{"formula": "ferroelectric orthorhombic HfO₂", "case": "W atom occupying a Hf lattice site, charge -3, spin 1/2, about C1 symmetry, nucleus: Hf with 8 O at 2.03 to 2.86 Å, 3.7 Å from the atom with the most spin", "xc": "r2SCAN on HSE06 geometries", "remark": "hardly checked against measurements for such a metal; the electron may be partly the host's own; the isotropic part lacks core polarization", "¹⁷⁷Hf Fermi contact hyperfine interaction [MHz]": 16.8, "axial part (A∥ − A_iso)/2 of the ¹⁷⁷Hf hyperfine tensor [MHz]": 0.65}